Simulation summary

formula, space group, system, functional, total spin population on the La atoms [electrons], total spin population on the Ni atoms [electrons], total spin population on the O atoms [electrons]
hexagonal lanthanum(III) oxide, P-3m1, "Ni substitutional on La, q = 0, S = 3/2, approximately C_3v symmetry", PBEsol on HSE06 geometries, 0.05, 1.83, 1.12